DFT results

We ran N12 on Cd2Rh2Ge in C2/m and found that its V/N is 17.3 Å³ per atom.
We ran PET-OMAD-S (machine-learned potential) on tetragonal Ru3AgCu2 in P4/mmm (remark: without LO-TO splitting) and found that its maximum zone-center phonon frequency (no LO-TO splitting) is 243 cm⁻¹.